HISS run on RbGeF₂Cl (0 1 0) (P2₁/m, No. 11), 12.0 Å thick layer finished: calculated band gap = 5.14 eV
LDA run on La₆P₃As₂Bi (P1̄, No. 2), neutral arsenic-site vacancy, periodic cell with 36 atoms (remark: doubtful) finished: total spin moment per cell = 0.000 μ_B, largest local spin magnetic moment μ_spin = 0.000 μ_B
r²SCAN run on BaSrPtGe (112̄0) (R3m, No. 160), 11.0 Å thick layer finished: DOS within ~0.2 eV of E_F = 0.793 states/eV per atom
HSE06 run on Y2SnTe4 (C2/m), (001) surface, 6.8 Å film finished: WF = 5.54 eV
GGA-PBEsol run on Sc₃As₂S (0 0 1) (Immm, No. 71), 11.3 Å thick layer finished: DOS within ~0.2 eV of E_F = 0.472 states/eV per atom
r2SCAN+SOC run on AuCu5 (Cmmm), (100) surface, 7.3 Å film finished: γ_surf = 1.63 J/m²
GGA-PBEsol run on Ba₂Sr₂O₃ (Cmm2, No. 35) (remark: doubtful: the gap is so narrow that the bands may be inverted) finished: orientationally averaged effective hole mass (harmonic average) = 0.791 m_e
r²SCAN run on Hf4InGa (P4/mcc) finished: lattice parameter a = 6.837 angstrom, c-axis lattice parameter = 5.373 angstrom
r²SCAN run on Sn3Ge2 (Imm2) finished: average volume per atom = 30.0 A^3/atom
r²SCAN run on Ra₂SrPo₃ (101̄0) (P3̄m1, No. 164), 13.1 Å thick layer (remark: doubtful: the cell's symmetry or starting geometry may have kept it from a lower structure) finished: VBM depth below vacuum = 3.83 eV
r2SCAN+D3(BJ) run on HfZrS₂Se₂ (P2₁/m, No. 11) finished: formation enthalpy = -1.72 eV per atom
GGA-PBEsol run on SrAgBi (112̄0) (P6₃mc, No. 186), 7.3 Å thick layer finished: VBM depth below vacuum = 3.85 eV
r²SCAN run on MgMoN₂ (P6₃/mmc, No. 194), lead atom occupying a molybdenum lattice site, 1 out of 8 finished: lattice parameter a = 2.960 angstrom, c-axis lattice parameter = 10.54 angstrom, mean dopant-site bond length (CN = 6) = 2.244 angstrom, relative change in volume per atom = 3.620 %
r²SCAN run on Ag₂HgGeO₂Te₂ (C2, No. 5) finished: elastic-constant Debye temperature T_D = 168.6 K
HSE12s run on Y₂HfZrN₄ (P2/m, No. 10) finished: DOS within ~0.4 eV of E_F = 0.198 states/eV per atom
OFR2 run on ScZr₄Cu (P4/mmm, No. 123) finished: DOS within ~0.2 eV of E_F = 1.229 states/eV per atom